DFT results

RPBE//rev-vdW-DF2 predicts that the overall reaction Pt(CH2CHCH2)2(g) + (1/2) Si2H6(g) = PtSi(s) + 2 CH3CHCH2(g) + (1/2) H2(g) (remark: this method missed its lab check, putting depositions too far uphill) has an electronic energy of reaction of -3.06 eV, a free energy of reaction, ΔG_r, at 200 °C and a partial pressure of 1 bar for each gas of -3.70 eV, a free energy of reaction, ΔG_r, at 300 °C and a partial pressure of 1 bar for each gas of -3.85 eV and a free energy of reaction, ΔG_r, at 400 °C and a partial pressure of 1 bar for each gas of -4.00 eV.
HSE06 ΔSCF on r2SCAN+rVV10 geometries predicts that an In atom (bonded to 3 O of the surface) of the adsorbed product of the step O-H* + (O)2InMe* → (O)3In* + CH4 (earlier: InMe3 binds at O-H and loses Me as CH4, then the grafted group loses Me as CH4 to another O-H) on a-SiO2 with OH coverage of 4.1 nm⁻² (adsorbed at an areal density of 0.69/nm²) (remark: its lab check passed, but had no case like this; one small patch, and a learned potential made the glass; the surface is metastable, as it has a lower form; its calibration, in a metal, may not carry over; the product may have lower forms) has an In 3d5/2 binding energy (referenced to the vacuum level of the adsorbate-free surface, calibrated to one measured line) of 452.41 eV.